DFT results

Compound & Space group & System & Method & Remark & Surface energy [J/m²] \\
\hline
Hg$_2$InBi$_5$(31$\bar{1}$) surface & Cm, #8 & - & r2SCAN+rVV10 & perhaps lowered by a distortion & 0.44 \\
Ir$_2$InB$_2$(001) surface & I4/mmm, #139 & - & DFT-r2SCAN & - & 1.24 \\
Li$_2$Sr$_2$HfSe$_5$(10$\bar{1}$) surface & C2/m, #12 & - & DFT-r2SCAN & - & 0.32 \\
Li2ZnGe & F-43m & (311) surface & r2SCAN+rVV10 & may be polar & 0.98 \\
AgZnGaSe$_3$(13$\bar{3}$) surface & Cc, #9 & - & DFT-r2SCAN & - & 0.34 \\
Pt$_5$PbSi(112) surface & P4/mmm, #123 & - & DFT-r2SCAN & - & 1.44 \\
Mg2In2Te5 & C2 & (40-3) surface & DFT-r2SCAN & - & 0.34 \\
Ca$_{23}$CrHf$_4$O$_{32}$(001) surface & P2/m, #10 & - & DFT-r2SCAN & - & 0.80 \\
SiAs$_4$Se$_8$(1$\bar{1}$0) surface & P1, #1 & - & r2SCAN+rVV10 & - & 0.21 \\
SrAl$_4$O$_7$ (strontium dialuminate) & C2/c, #15 & (100) slab & DFT-r2SCAN & - & 1.24 \\
BiCuTe$_2$(11$\bar{2}$0) surface & P3m1, #156 & - & r2SCAN+rVV10 & - & 0.44 \\
spiroffite (Mn$_2$Te$_3$O$_8$) & - & (100) slab & DFT-r2SCAN & - & 0.45 \\
Th$_3$Ni$_3$Sb$_4$(100) surface & I$\bar{4}$3d, #220 & spin polarisation off & r2SCAN+rVV10 & may be polar & 1.69 \\
TiV$_3$C$_2$As$_2$(0001) surface & P3m1, #156 & - & DFT-PBEsol & - & 1.93 \\
Ba$_2$Mg$_{15}$Al$_2$(001) surface & C2/m, #12 & - & r2SCAN+rVV10 & - & 0.77 \\
La$_{16}$MoPd$_{15}$Sb$_{32}$(110) surface & I$\bar{4}$2m, #121 & - & r2SCAN+rVV10 & - & 1.05 \\